| Crystal | Symmetry | System | Theory | Remark | Result |
|---|---|---|---|---|---|
| SnAuScS2Se | Cmcm | - | GGA-PBEsol | - | heat of formation -0.93 eV atom⁻¹ |
| MoZr2Ge2 | P4/mbm | (100) face, 10.2-Å-thick slab | DFT-LDA | doubtful: it includes the strain energy of another functional's geometry | surface energy γ 2.61 J m⁻² |